r2SCAN meta-GGA gives Rb₄RhO₄ [C2/m] a ρ of 4.439 g/cm³, a nearest-neighbor distance averaged over all atoms of 2.313 Å, a cell length a of 9.604 Å, a unit-cell parameter b of 6.513 Å, a c of 6.327 Å and a lattice parameter β (conventional cell) of 105.9 deg.
HSE06 hybrid DFT gives ordered Mg₀.₂₅Cd₀.₅Hg₀.₂₅Te [P-42m] (under an applied pressure of 3 GPa) a lowest zone-center optical phonon frequency (negative if imaginary) of 19.63 cm-1.
r2SCAN+D3(BJ) predicts that PdSnS₄ [C2/m] has a V/N of 20.5 A^3/atom.
HSE06 hybrid DFT gives KNa₂ZnH₅ [Immm] (-0.5% (001) biaxial strain) a theoretical Eg of 1.91 eV.
r2SCAN meta-GGA gives Fr₂Se₂S [Cmc2₁] a V/N of 40.8 A^3/atom.
DFT (PBEsol) gives Co₅NiAl₂ [I4/mmm] a bulk modulus B of 205 GPa.
DFT (PBEsol) predicts that CaGeTe₂ [P1] (remark: doubtful) has a relative permittivity εr (electronic contribution, averaged over directions) of 16.24 and a mean long-wavelength refractive index of 4.030.
PET-OMat-S (machine-learned potential) predicts that CaNb₂Ru₃ [P4/mmm] has a lowest zone-center optical phonon frequency (negative if imaginary) of 75.36 cm-1.
DFT (PBEsol) gives KAgF2 [P63/mmc] (+3% biaxial strain in the (11-20) plane) a V/N of 16.5 A^3/atom.
rev-vdW-DF2 predicts that MoCu₆Al [P4/mmm] has a density of states within about 0.2 eV of the Fermi energy of 0.365 states/eV per atom.
DFT (PBEsol) gives V3Au2 [I4/mmm] a density of states within about 0.2 eV of the Fermi energy of 0.769 states/eV per atom, a Hill shear modulus of 57.44 GPa, a Young's modulus (Voigt–Reuss–Hill average) of 156.8 GPa, an elastic modulus C11 of 268.9 GPa, an elastic modulus C12 of 146.1 GPa and an elastic modulus C13 of 170.1 GPa.
DFT (PBEsol) gives CsGaNH [P3m1] a CBM effective mass of 0.45 mₑ.